Computed values

compound; symmetry; system; theory; electron affinity [eV]
tetragonal TeO2; #96; (101)-oriented surface, slab thickness = 8.1 Å; hybrid DFT (HSE06); 3.36